Computed values

Calculations on LaPd5 (space group No. 191) with rSCAN yield a density of states within about 0.2 eV of the Fermi energy of 0.793 states/eV per atom.
Calculations on PdMg (space group No. 221) (fixed PdAl cell) with r2SCAN meta-GGA yield an average distance from each atom to its closest neighbor of 2.643 angstrom and a mean distance between the magnesium site and the 8 closest atoms of 2.643 angstrom.